Compound	System	Functional	Remark	Result
hydroxylated (0001) surface of α-Al$_2$O$_3$, with 15.3 nm⁻² bridging OH	recoil ejection of Al from the surface, kick along the outward normal to the Al atom, which has 6 Al-O bonds to the surface and lies 1.76 Å below the highest atom, 1.37 nm² cell at 0 K, one trajectory after a recoil of 8.111 eV, the departing fragment being the kicked atoms with any ligands that hung on them, less any that have broken away	r2SCAN molecular dynamics	may be off, as the trajectory didn't conserve energy well	magnetic moment within the departing fragment's atomic spheres at 144.17 fs 0.00 μB; magnetic moment within the departing fragment's atomic spheres at 160.67 fs 0.00 μB; magnetic moment within the departing fragment's atomic spheres at 230.69 fs 0.00 μB; magnetic moment within the departing fragment's atomic spheres at 259.24 fs 0.00 μB
HCl-dosed clean amorphous InGaZnO$_4$, 12.0 HCl/nm²	recoil ejection of Ga(OH2) from the surface, centre-of-mass kick of 20.41 eV on Ga(OH$_2$) along the outward normal, anchored by 4 Ga-O bonds, Ga 6.90 Å under the highest atom, 1.16 nm² cell, 0 K, one trajectory, fragment defined as the kicked atoms plus attached ligands, excluding any that came off	r2SCAN molecular dynamics	may be off, as the trajectory didn't conserve energy well; a learned potential made the glass	magnetic moment within the departing fragment's atomic spheres at 78.57 fs 0.00 μB; magnetic moment within the departing fragment's atomic spheres at 95.56 fs 0.00 μB; magnetic moment within the departing fragment's atomic spheres at 122.76 fs 0.00 μB; magnetic moment within the departing fragment's atomic spheres at 147.21 fs 0.00 μB; magnetic moment within the departing fragment's atomic spheres at 165.12 fs 0.00 μB; magnetic moment within the departing fragment's atomic spheres at 180.3 fs 0.00 μB
amorphous HfO2 with 6.7 OH per nm², then modified (OH replaced by F: 1.7 per nm²)	recoil ejection of HfF from the surface, kick along the outward normal to the group HfF as a whole, which has 5 Hf-O bonds to the surface and whose Hf lies 3.22 Å below the highest atom, 1.19 nm² cell at 0 K, one trajectory after a recoil of 17.91 eV, the departing fragment being the kicked atoms with any ligands that hung on them, less any that have broken away	r2SCAN molecular dynamics	may be off, as the trajectory didn't conserve energy well; a learned potential made the glass	magnetic moment within the departing fragment's atomic spheres at 13.3 fs 0.00 μB; magnetic moment within the departing fragment's atomic spheres at 26.8 fs 0.00 μB; magnetic moment within the departing fragment's atomic spheres at 41.8 fs 0.00 μB; magnetic moment within the departing fragment's atomic spheres at 58.3 fs 0.00 μB; magnetic moment within the departing fragment's atomic spheres at 77.8 fs 0.00 μB; magnetic moment within the departing fragment's atomic spheres at 101.8 fs 0.00 μB
initially bare Al(111), then modified (added F: 10.9 per nm²)	recoil ejection of AlF from the surface, kick along the outward normal to the group AlF as a whole, which has 4 Al-F bonds to the surface and whose Al lies 1.55 Å below the highest atom, 0.83 nm² cell at 0 K, one trajectory after a recoil of 8.323 eV, the departing fragment being the kicked atoms with any ligands that hung on them, less any that have broken away	r2SCAN molecular dynamics	-	magnetic moment within the departing fragment's atomic spheres at 152.04 fs 0.27 μB; magnetic moment within the departing fragment's atomic spheres at 194.54 fs 0.26 μB
AlN(0001), with NH2 on three in four of the top Al atoms and NH3 on the rest, then modified (NH2 replaced by F: 1.0 per nm²)	recoil ejection of AlF from the surface, centre-of-mass kick of 15.69 eV on AlF along the outward normal, anchored by 3 Al-N bonds, Al 2.52 Å under the highest atom, 1.00 nm² cell, 0 K, one trajectory, fragment defined as the kicked atoms plus attached ligands, excluding any that came off	r2SCAN molecular dynamics	may be off, as the trajectory didn't conserve energy well	magnetic moment within the departing fragment's atomic spheres at 6.7 fs 0.00 μB; magnetic moment within the departing fragment's atomic spheres at 13.72 fs 0.00 μB; magnetic moment within the departing fragment's atomic spheres at 21.63 fs 0.00 μB; magnetic moment within the departing fragment's atomic spheres at 33.61 fs 0.00 μB; magnetic moment within the departing fragment's atomic spheres at 48.61 fs 0.28 μB; magnetic moment within the departing fragment's atomic spheres at 66.61 fs 0.24 μB
wz-ZnO(10$\bar{1}$0) (bare, then O exchanged for 2 Cl, 4.5/nm²)	recoil ejection of ZnCl from the surface, E$_{kick}$ = 9.182 eV away from the surface along its normal, on ZnCl as a whole incl. bridging ligands, single run, 1 Zn-O, 2 Zn-Cl and 1 Cl-Zn anchoring bonds, Zn 1.23 Å below the topmost atom, 1.34 nm² cell, 0 K, fragment tracked as kicked atoms with attached ligands, dissociated ones removed	r2SCAN molecular dynamics	may be off, as the trajectory didn't conserve energy well	magnetic moment within the departing fragment's atomic spheres at 108.59 fs 0.00 μB; magnetic moment within the departing fragment's atomic spheres at 135.1 fs 0.00 μB; magnetic moment within the departing fragment's atomic spheres at 186.58 fs 0.00 μB; magnetic moment within the departing fragment's atomic spheres at 240.42 fs 0.00 μB; magnetic moment within the departing fragment's atomic spheres at 303.41 fs 0.00 μB